TASK on r²SCAN geometries gives bulk ZnO (P63mc) in which titanium occupies 6.25% of the zinc positions (impurity density 2.6×10²¹ cm⁻³) (periodic array of neutral dopants, at the undoped r2SCAN lattice, no spin-orbit coupling) (remark: not checked against measurements; dopant states pin the Fermi level, so the carrier count is an estimate) a scattering potential of the dopant for conduction electrons (product of cell volume and r.m.s. matrix element, wave vector change 0.60 Å⁻¹, 1.05 eV from the band edge) of 32 eV Å³.